First-principles data

1. FePdCu<sub>2</sub> (P4mm): DFT (PBEsol) longitudinal wave velocity of the polycrystalline aggregate 5.230 km/s, polycrystalline transverse sound velocity 2.633 km/s, θ<sub>D</sub> from elastic constants 381.3 K
2. La<sub>3</sub>Cu<sub>2</sub> (Fmmm): rev-vdW-DF2 D(E) averaged from about 0.4 eV below to about 0.4 eV above E<sub>F</sub> 1.200 states/eV per atom
3. Ta2Pb (Cmcm): MACE-MPA-0 (machine-learned potential) cell volume per atom 19.8 A^3/atom
4. NiPt<sub>2</sub>Cu (Pmmm): rev-vdW-DF2+SOC net magnetization 0.28 μB per atom
5. Hg2Pb2AsP2Sb (C2): DFT (PBEsol) lowest zone-centre optic mode frequency (negative when imaginary) 25.64 cm-1
6. Hf<sub>2</sub>RhAu (P4/mmm): PET-OMAD-S (machine-learned potential) (remark: doubtful: it relaxed to a cell whose proportions differ from the given one's by over 8%; without LO-TO splitting) highest phonon wavenumber at q = 0 (without LO–TO splitting) 139 cm-1
7. TaWMo<sub>4</sub> (Cmmm): HSE06 hybrid DFT theoretical band gap 0.00 eV
8. ScPt<sub>2</sub>In (Cmcm): HSE06 hybrid DFT D(E) averaged from about 0.2 eV below to about 0.2 eV above E<sub>F</sub> 0.406 states/eV per atom
9. YLuB<sub>2</sub> (P-1): HSE06 hybrid DFT theoretical band gap 0.00 eV
10. Sr<sub>2</sub>LuWO<sub>6</sub> (C2/m), +4.5% shear strain between [100] and [010]: r2SCAN meta-GGA mean nearest-neighbour distance 2.103 Å, d<sub>min</sub>(Lu–first shell) 2.171 Å, distance from lutetium to the furthest atom in its first coordination sphere 2.192 Å
11. HfAuCu (P4/nmm), on the lattice of HfPdCu: optB86b-vdW D(E) averaged from about 0.2 eV below to about 0.2 eV above E<sub>F</sub> 0.462 states/eV per atom
12. Cu<sub>2</sub>ZnSnSe<sub>3</sub>S (Cm), on the lattice of Cu2CdSnSe3S: HSE03 theoretical band gap 0.50 eV; vs measured: Cu2ZnSn(S0.25Se0.75)4 (alloy, kesterite, I-4): optical gap 1.1 eV (film, solar cell absorber, S/(S+Se) ratio by EDS, external quantum efficiency)
13. Be<sub>3</sub>ZnSeTe<sub>3</sub> (Pm), +2% biaxial strain in the (100) plane: r2SCAN meta-GGA strain energy 7.513 meV per atom, half-trace of the in-plane stress tensor (compression negative) 2.557 GPa
14. GaSbO<sub>4</sub> (F-43m): DFT (PBEsol) Voigt-Reuss-Hill Poisson ratio ν<sub>VRH</sub> 0.398, longitudinal wave velocity of the polycrystalline aggregate 6.357 km/s, polycrystalline transverse sound velocity 2.613 km/s, θ<sub>D</sub> from elastic constants 301.2 K
15. BaAgGa6 (P4/mmm): optB88-vdW enthalpy of formation -0.31 eV per atom
16. Rb₂AsBr₅ (I4mm, No. 107): DFT (PBEsol) enthalpy of formation -1.26 eV per atom